r²SCAN+rVV10 predicts that Cd2AsBr (I-42d) has a κ_L along a at 300 K (BTE, r2SCAN) of 0.68 W/(m K), a lattice contribution to the thermal conductivity along b at 300 K (Boltzmann transport, r2SCAN meta-GGA) of 0.68 W/(m K), a c-axis phonon thermal conductivity κ_ph at T = 300 K (Boltzmann transport equation, r²SCAN meta-GGA) of 0.71 W/(m K), a phonon mean free path at 50% cumulative lattice thermal conductivity at 300 K (BTE, r2SCAN) of 15.3 nm, an isotopically pure average lattice thermal conductivity at 300 K (r2SCAN, BTE) of 0.69 W/(m K) and a four-phonon contribution to the total scattering rate of heat-carrying phonons at 300 K (BTE, r2SCAN) of 40.0 %.